We ran DFT-r2SCAN on TiBe (Pm-3m) and found that its unscreened plasma energy of free electrons is 2.43 eV, its lowest plasmon is 5.56 eV, its sunlight absorbed by an opaque piece is 44 %, its daylight through a 10 nm film is 15 % and its mean interband ε2 from 800 to 2500 nm is 31.